{"formula": "ordered SnS0.5Se1.5", "sg": "No. 156", "xc": "B3LYP", "calculated band gap [eV]": 1.60}